Simulation summary

According to LAK on r2SCAN geometries, an O atom (bonded to 2 Ga and 1 Zn; 3.44 Å from the defect) at interstitial H (charge +1; as a hydroxyl; nearest metals Ga at 2.3 Å, Ga at 2.6 Å, In at 2.7 Å, Ga at 2.9 Å and Ga at 3.1 Å) in amorphous InGaZnO4 of low density (4.75 g/cm³) (remark: such values missed their lab check; a learned potential made the glass; includes a lasting rearrangement of the glass) has a quadrupole coupling C_Q of ¹⁷O of 4.47 MHz.